Computed values

| compound | space group | method | result |
|---|---|---|---|
| rhombohedral ZnPd6Ca2B | R-3m | r²SCAN | nearest neighbours (Pd–B) 2.06 Å; nearest neighbours (Pd–Zn) 2.53 Å; nearest neighbours (Ca–Pd) 3.01 Å |
| PaOSCl | R3m | r2SCAN shifted to the HSE06 gap + spin-orbit coupling | refractive index at long wavelengths 2.46; electronic permittivity 6.06; refractive index at 589 nm 2.69; birefringence at long wavelengths 0.263; birefringence at 589 nm 0.364; onset of direct absorption at 1 per μm 2.75 eV |
| TiNbIn | P63/mmc | r²SCAN | resistivity times mean free path along worst axis 28.2 ×10⁻¹⁶ Ω m² |
| LaMg3Rh8 | R3m | r²SCAN | unscreened plasma energy of free electrons 4.37 eV; least unscreened plasma energy over polarisations 4.11 eV; lowest plasmon 9.76 eV; plasmonic quality −ε1/ε2 at 633 nm 0.67; sunlight absorbed by an opaque piece 30 %; daylight through a 10 nm film 21 % |
| monoclinic Cd2Na2O3 | P21/c | r²SCAN | energy above hull 26 meV/atom; cohesive energy 3.13 eV/atom; density 4.96 g/cm³ |
| Cs4Na2ScGaF12 | R-3m | HSE | computed least direct gap 8.93 eV; computed band gap with spin-orbit coupling 8.91 eV |
| triclinic Sr2CuH2Se4O12 | P-1 | r2SCAN+U | nearest neighbours (H–O) 0.99 Å; nearest neighbours (Se–O) 1.66 Å; nearest neighbours (Cu–O) 1.94 Å; nearest neighbours (Sr–O) 2.56 Å |
| triclinic ZrTl2RbI8 | P-1 | r2SCAN+rVV10 | energy of formation -1.0 eV per atom |
| orthorhombic CuRhSr | Imma | r²SCAN | permittivity at 633 nm (ε1) -3.0; permittivity at 633 nm (ε2) 19 |
| orthorhombic Zr2MgSc | Pmm2 | r²SCAN | volume 23 Å³ per atom |
| K4Y3US8 | R-3m | r2SCAN+rVV10 | hole mass (in the ab plane) 24 m_e |
| tetragonal Au4PtPd4 | I4/mmm | r²SCAN | permittivity at 633 nm (ε1) -11; permittivity at 633 nm (ε2) 17 |
| D019 CrCo3 | P63/mmc | r²SCAN | site moments (Cr) -2.78 μB; site moments (Co) 1.54 μB |
| tetragonal InRbCl2F2 | P4/mmm | r2SCAN+rVV10 | hole mass (in the ab plane) 2.6 m_e; hole mass (along c) 0.71 m_e |
| tetragonal AlAuAg2 | P4/nmm | r²SCAN | shear modulus 25.7 GPa; Young's modulus 71.6 GPa; Poisson ratio 0.39; density 10.9 g/cm³; hydrostatic bulk modulus 112 GPa; universal anisotropy index 5.4 |
| rhombohedral LiNa4Br5 | R-3m | r2SCAN+rVV10 | mean Bader basin volume (Na) 9.3 Å³; mean Bader basin volume (Li) 4.1 Å³; mean Bader basin volume (Br) 40.8 Å³ |